ZrSi₂ (Cmcm, orthorhombic), solute Ru atoms, Δμi ≤ 0 and vacancy E_f ≥ 0 as the only bounds on the rich limits, no limits from other compounds by RPBE on r²SCAN geometries (remark: the same calculation in r2SCAN missed its lab check) => equilibrium activation energy for diffusion by the Zr vacancy mechanism, relative to its most stable site (Zr-rich limit) 9.37 eV, equilibrium activation energy for diffusion by the Zr vacancy mechanism, relative to its most stable site (Si-rich limit) 6.05 eV